Calculated properties

Nb6 supported on trimethylsilylated α-cristobalite SiO2(101) with OSiMe3 and OH surface densities of 2.4 and 2.4 nm⁻², respectively, putative global minimum, unreacted with the surface | r2SCAN+rVV10 (remark: this method missed its lab check; an atom lies within the surface; may include a change of the surface itself; rests on an intact structure that is metastable against reacting with the surface; the program warned about an electronic state) | detachment energy of one atom to an isolated adatom 4.07 eV